Calculated properties

Ta4CrW3N4 (space group No. 107) was studied in hybrid DFT (HSE06), where its volume equals 12.0 Å³/atom. Measurements on Pu (alpha, P21/m) find a density of 19.8 g/cm³ (298 K). Pu (space group P21/m) was studied in DFT (PBEsol) (remark: doubtful), where its lattice constant a equals 5.852 Å, its lattice constant b equals 4.429 Å, its lattice constant c equals 10.70 Å, its density equals 23.93 g/cm³, its mean distance to the nearest neighbour equals 2.413 Å and its β of the conventional cell equals 102.2 °. Within DFT (PBEsol), Y7In2Se3 (space group No. 12) ((001) biaxial strain, ε = -1.5%) (remark: doubtful: the average over energy may be far from the value at the Fermi level itself, and can even change the other way) is found to have a density of states within about 0.4 eV of the Fermi level of 0.864 states/eV per atom. Within DFT (PBEsol), BaRh3Cd2 (space group No. 191) is found to have a density of states within about 0.2 eV of the Fermi level of 1.226 states/eV per atom, a shear modulus (Hill average) of 47.19 GPa, a Young's modulus (Hill average) of 123.9 GPa, an elastic constant C11 of 154.0 GPa, an elastic constant C12 of 80.29 GPa and an elastic constant C13 of 75.87 GPa. Within optPBE-vdW, Ca4Ir2Co2AlGa (space group No. 5) is found to have a density of states within about 0.2 eV of the Fermi level of 0.628 states/eV per atom, a spin polarisation near the Fermi level of -13.34 % and a largest spin moment on one atom of 0.768 μB. BeCaO2 (space group I-42d) was studied in PBEsol+U+SOC, where its theoretical band gap equals 4.85 eV. Within DFT (r2SCAN), UCoGa (space group P-62m) (remark: doubtful) is found to have a volume of 16.6 Å³/atom. bismuth disulfide (BiS2) (space group No. 12) (ε_[001] = +1.6%, uniaxial) was studied in evGW0@r2SCAN, where its theoretical smallest direct gap equals 1.881 eV. Within hybrid DFT (HSE06), MgZn3Se4 (space group No. 215) (constrained to the MgZn3Po4 lattice) is found to have a theoretical smallest direct gap of 1.271 eV, a hole mass (harmonic mean over directions) of 0.292 m_e, an elastic constant C11 of 29.83 GPa, an elastic constant C12 of -2.69 GPa and an elastic constant C44 of -27.44 GPa. LiNbFeSn (space group No. 216) ((001) biaxial strain, ε = -0.5%) was studied in optB86b-vdW, where its theoretical smallest direct gap equals 1.242 eV. Within GLLB-SC, calcium zirconium selenide (CaZrSe3) (space group No. 62) is found to have a hole mass (harmonic mean over directions) of 0.599 m_e. C12H16CdN2O8 (space group C2/m) (at 1.5 GPa) was studied in rVV10 (remark: doubtful), where its hole mass (harmonic mean over directions) equals 3.701 m_e. In the lab, BaTiO3 (P4mm) shows a formation enthalpy of -1659.8 kJ/mol (298 K). barium titanate (BaTiO3) (space group No. 87) was studied in MS0 (remark: doubtful: it includes the strain energy of another functional's geometry), where its formation energy equals -3.21 eV/atom. Cs2Ca2AsSb (space group No. 99) was studied in SevenNet-0 (machine-learned potential) (remark: doubtful: it relaxed to a cell whose proportions differ from the given one's by over 8%), where its volume equals 41.7 Å³/atom. Within hybrid DFT (HSE06), MgTiF6 (space group P-31c) (-3% uniaxial strain along [0001]) is found to have a theoretical smallest direct gap of 7.033 eV, an energy relative to the unstrained cell of 4.312 meV/atom and a uniaxial stress, positive in tension of -3.013 GPa. Li2Ga2S3Te (space group No. 5) was studied in PBEsol+D3(BJ), where its hole mass (harmonic mean over directions) equals 0.527 m_e.